| crystal | symmetry | case | theory | density of states within about 0.4 eV of the Fermi level [states/eV per atom] |
|---|---|---|---|---|
| WPd2 | Immm, orthorhombic | neutral vacancy on the W sublattice, 27-atom supercell | HSE06 | 0.454 |
| V2ReMoS8 | Pmm2, orthorhombic | neutral O interstitial, 24-atom supercell | LDA | 0.342 |